c-Si, Cl_i, charge 0, spin 1/2, about C2 symmetry, nucleus: Si with 4 Si at 2.34 to 2.36 Å, 5.43 Å from the atom with the most spin, mean of 2 alike
functional: HSE06
remark: the cell is far too small for this state; sensitive to the k-mesh; the isotropic part lacks core polarization
Fermi-contact hyperfine coupling a for silicon-29: -20.0 MHz
²⁹Si anisotropic HFCC A_aniso (A∥ = A_iso + 2A_aniso): -0.81 MHz

4H-SiC (No. 186), Hg_Si, 4H polytype, charge 0, spin 1, on the hexagonal site of Si, about Cs symmetry, nucleus: Si with 4 C at 1.84 to 1.88 Å, 1.84 Å from the atom with the most spin
functional: DD-PBE0 on HSE06 geometries
remark: the isotropic part lacks core polarization
Fermi-contact hyperfine coupling a for silicon-29: 10.2 MHz
²⁹Si anisotropic HFCC A_aniso (A∥ = A_iso + 2A_aniso): 0.15 MHz

monoclinic HfO2 (P21/c), S on O's site next to Si on Hf's site, charge +1, spin 1/2, on the O site with 4 Hf at a mean 2.20 Å, about C1 symmetry, nucleus: Si with 4 O at 1.66 to 1.83 Å and 1 S at 2.18 Å, part of the defect, 2.18 Å from the atom with the most spin
functional: r2SCAN on HSE06 geometries
remark: this charge is never the stable one; the isotropic part lacks core polarization
Fermi-contact hyperfine coupling a for silicon-29: 8.63 MHz
²⁹Si anisotropic HFCC A_aniso (A∥ = A_iso + 2A_aniso): 0.50 MHz

β-Si3N4, nearest-neighbor Hf_Si–Ge_Si pair, charge -1, spin 1/2, about C1 symmetry, nucleus: Si with 4 N at 1.65 to 1.74 Å, 3.09 Å from the atom with the most spin
functional: PBEsol on HSE06 geometries
remark: this charge is never the stable one; the isotropic part lacks core polarization
Fermi-contact hyperfine coupling a for silicon-29: -57.9 MHz
²⁹Si anisotropic HFCC A_aniso (A∥ = A_iso + 2A_aniso): -2.88 MHz